Calculated properties

SO4 [C2/c] was studied in HSE06+D3(BJ), where its maximum local spin moment equals 0.463 μ_B.
Within PBE+U, Na6CrNi5O12 [P-1] is found to have a maximum local spin moment of 2.380 μ_B.
CrMn2I6 [C2/m] (-0.5% equibiaxial strain in (001)) was studied in r²SCAN+rVV10, where its maximum local spin moment equals 4.476 μ_B, its strain energy per atom equals 0.370 meV atom⁻¹ and its direction-averaged in-plane stress σ_ip (positive for tension) equals -0.322 GPa.
MnHgF2 [C2/m] (biaxially strained by +3% in the (001) plane, cell otherwise fixed) was studied in DFT (r2SCAN), where its maximum local spin moment equals 4.618 μ_B.